Simulation summary

Q: What does r2SCAN on r2SCAN+rVV10 geometries give for a free-standing (101) film of 4 cation layers cut from polar orthorhombic (Pca21) HfO2 (polar axis c, with 1 × (OH⁻ added on the positive face and H⁺ added on the negative face) per 36 Å² cell) (remark: not checked against measurements; the bare film is only metastable)?
A: The ΔE_rxn per pair of charges added to the faces (clean-slab reference, H2O consumed, exothermic if negative) is -2.902 eV.

Task: estimate the r2SCAN+rVV10 result for cation-codoped polar orthorhombic HfO2 containing Ca (6.25% of cation sites) and Ta (12.5% of cation sites) (zero external stress, random alloy modelled by one Hf26Ta4Ca2O64 SQS) (remark: not checked against measurements; the atoms moved further after the cell was relaxed, which leaves some stress).
Answer: cell length a 5.232 angstrom, unit-cell parameter b 5.014 angstrom and c lattice parameter 5.061 angstrom

Q: What does RPBE//rev-vdW-DF2 give for the reaction SiF* → F* + Si* on Si-terminated NbSi2(10-12) precovered with 13.7 Si per nm² (surface cell area 1.53 nm²) (remark: the layer has a lower arrangement that the search missed; the surface itself rearranges)?
A: The coverage-induced shift of the transition-state energy from its clean-surface value, both relative to the gas phase is -0.22 eV.

Task: estimate the DFT-r2SCAN result for vacancy-mediated cadmium diffusion in ScAl (Pm-3m) (substitutional on the Al site, paired with V_Al) (remark: not checked against measurements).
Answer: solute–vacancy binding enthalpy at 0 K (positive when the pair is bound) 0.01 eV

Task: estimate the CCSD(T)//ωB97X-D3(BJ) result for the gas-phase dissociative ionization e⁻ + TaMeCl4 → TaCl4⁺ + CH3 + 2 e⁻ (remark: not checked against measurements).
Answer: thermodynamic energy threshold E_thr at 0 K 9.47 eV

Task: estimate the PBEsol on HSE06 geometries result for a substitutional cobalt dopant in alpha-Ge (at the measured lattice, charge -1, spin 1, about C3v symmetry, nucleus: Ge with 1 Co at 2.36 Å and 3 Ge at 2.43 to 2.47 Å, 2.36 Å from the atom with the most spin, mean of 3 alike) (remark: a mean over unlike nuclei or directions; sensitive to the k-mesh; the isotropic part lacks core polarization).
Answer: isotropic component of the germanium-73 hyperfine tensor -17.1 MHz and ⁷³Ge dipolar hyperfine constant T (A∥ = a_iso + 2T) -0.88 MHz

Q: What does PBEsol on HSE06 geometries give for an oxygen interstitial neighboring silicon incorporated on the zirconium sublattice in m-ZrO2 (charge -1, spin 1/2, about C1 symmetry, nucleus: Zr with 7 O at 2.08 to 2.21 Å, 3.28 Å from the atom with the most spin) (remark: this charge is never the stable one; the isotropic part is numerically unsure by about 3 MHz; the isotropic part lacks core polarization)?
A: The isotropic hyperfine parameter a for zirconium-91 is 5.05 MHz.

Q: What does RPBE on r2SCAN+rVV10 geometries give for lone Pb adatom on a suspended h-BN sheet, one layer thick, with a tetravacancy of one N and its three neighbours, its 6 edge atoms each saturated with one H (remark: not checked against measurements; assumes that the spin changes freely)?
A: The through-plane migration barrier across the sheet from the landing site is 2.19 eV.

Task: estimate the DFT-PBEsol result for wurtzite Al0.75Sc0.25N:Si with 6.25% cation-site substitution and 2.08% of cation sites vacant for charge compensation ((0001) film under +1% biaxial strain, one quasirandom Al32Sc12Si3N48 supercell, lowest of the unconstrained polarization-reversal paths found, 48 f.u. reversed) (remark: not checked against measurements).
Answer: transition-state energy for polarization switching, relative to the initial polar state 59.9 meV per formula unit

Q: What does PBEsol on rescaled r2SCAN geometries give for Br trapped at a vacancy of Si in NiSi (Pnma) (Br next to 6 Ni and 2 Si) (remark: not checked against measurements; the small cell strains the interstitial, raising its energy)?
A: The vacancy trapping energy of interstitial bromine neglecting zero-point energy (positive when trapping is favorable) is 4.18 eV and the Br–vacancy binding energy (relative to interstitial Br, positive for attraction, with r2SCAN ZPE correction) is 4.18 eV.

Task: estimate the DFT-HSE06 result for silicon incorporated on the gallium sublattice neighboring oxygen incorporated on the phosphorus sublattice in cubic GaP (charge +1, spin 1/2, about Cs symmetry, nucleus: Ga with 3 P at 2.33 to 2.36 Å, with the most spin, mean of 2 alike) (remark: this charge is never the stable one; the isotropic part lacks core polarization).
Answer: ⁶⁹Ga A-tensor eigenvalue of least magnitude 529 MHz, ⁶⁹Ga A-tensor eigenvalue of intermediate magnitude 533 MHz and ⁶⁹Ga principal hyperfine coupling constant (largest in magnitude) 689 MHz

Q: What does DD-r2SCAN give for iridium incorporated on the aluminum sublattice in wurtzite AlN (spin state with total moment 2 μB for defect charge -2 and 1 μB for defect charge -3, metastable form of the defect at charge -3) (remark: the carrier changes its orbital on the way; from an extrapolated curve; such barriers missed their lab check, and real ones can be far lower)?
A: The classical activation energy for electron capture at charge -2, from the CC diagram is 0.00 eV.